Calculated properties

Q: What does r²SCAN give for Au6CuIn2 (P4_2/mnm)?
A: The V/N is 17.6 Å³ per atom.

Q: What does LC-ωPBE give for RbKPtTe2 (Imm2)?
A: The calculated largest gap near EF is 6.100 eV and the calculated HOMO-LUMO gap is 6.100 eV.

Task: estimate the MACE-MPA-0 (machine-learned potential) result for the SnSeTe(010) surface (Pnma) (4.0 Å film).
Answer: surface energy σ 0.13 J m⁻²

Task: estimate the r²SCAN result for CsNiAs (P-1).
Answer: V/N 30.3 Å³ per atom

Q: What does GGA-PBEsol give for neutral V(Pt) in a sheet of PtTeCl2 (32-atom cell) (remark: doubtful)?
A: The conduction band minimum below the vacuum level is 5.51 eV.

Task: estimate the r²SCAN result for Y2Ir3Ga (R-3m).
Answer: DOS within ~0.4 eV of EF 0.594 states/eV per atom

Q: What does vdW-DF-cx give for TlCl2Br (Cm)?
A: The effective mass of electrons is 0.53 m0.

Task: estimate the r²SCAN result for a thin film exposing the (010) face of YPt2In (about 9 Å thick (on the ordered crystal's own axes), with Ga for the outermost In).
Answer: DOS within ~0.2 eV of EF 0.449 states/eV per atom

Q: What does r²SCAN give for the PtCu3(311) surface (Pm-3m) (4.4 Å film)?
A: The average distance from each atom to its closest neighbor is 2.476 angstrom, the z_max − z_min of the slab's atomic positions is 3.212 angstrom and the minimum distance between any two atoms is 2.461 angstrom.

Task: estimate the HSE result for the (100) surface of SrAgZn2In (Imm2) (8.6 Å film) (remark: doubtful: it includes the strain energy of another functional's geometry).
Answer: surface energy σ 0.73 J m⁻²

Task: estimate the r²SCAN result for the Mg2Zn2Se3Te(010) surface (Cm) (4.2 Å film).
Answer: surface energy σ 0.36 J m⁻²

Q: What does GGA-PBEsol give for Pd(Rh) (next to 8 Rh and 4 Ru) in Ru4Rh5 (I4/mmm) (1 in 15)?
A: The DOS within ~0.4 eV of EF is 0.985 states/eV per atom.

Task: estimate the r²SCAN result for the Ti4W(010) surface (P2_1/m) (6.9 Å film).
Answer: electron work function 4.47 eV

Q: What does r²SCAN give for the SrLaNiO4(100) surface (I4mm) (9.5 Å film)?
A: The magnetic moment is 0.16 μB per atom.

Q: What does r2SCAN+D4 give for the Mg2ZnS2Se(100) surface (Cmc2_1) (11.9 Å film)?
A: The surface energy σ is 0.72 J m⁻².

Task: estimate the r²SCAN result for neutral V(N) in Ca3FeN3 (P6_3/m) (28-atom cell).
Answer: mean outward NN displacement Δr around the defect 0.041 angstrom and max. displacement of host atoms 0.169 angstrom

Task: estimate the PET-OMat-S (machine-learned potential) result for Ru3Co4Ag (P1).
Answer: V/N 12.9 Å³ per atom

Task: estimate the LDA result for VZnGa2 (I-4m2).
Answer: DOS within ~0.2 eV of EF 0.495 states/eV per atom and Fermi velocity averaged over the Fermi surface 3.671 10⁵ m/s

Q: What does HSE give for the RhCu2Al3(101) surface (P4/mmm) (11.4 Å film)?
A: The electron work function is 4.32 eV.

Q: What does GGA-PBEsol give for VAu8 (I4/mmm) (remark: not the ground state)?
A: The V/N is 16.8 Å³ per atom.

Q: What does HSE give for the hexagonal cobalt monosulfide(10-10) surface (8.6 Å film) (remark: doubtful: it includes the strain energy of another functional's geometry)?
A: The surface energy σ is 0.63 J m⁻².

Task: estimate the OFR2 result for HoB12 (Fm-3m).
Answer: magnetic moment 0.29 μB per atom

Task: estimate the r2SCAN+D3(BJ) result for Ga2Te3Se2 (C2/m).
Answer: theoretical density 5.532 g/cc, average distance from each atom to its closest neighbor 2.518 angstrom, unit cell dimension a 13.03 angstrom, b 4.077 angstrom, lattice parameter c 9.486 angstrom and β angle of the conventional unit cell 125.9 degrees

Task: estimate the PET-OMat-S (machine-learned potential) result for neutral V(Sr) in Sr2Rh4CuSb3 (P-4m2) (30-atom cell, from the pure elements).
Answer: ΔEf 3.20 eV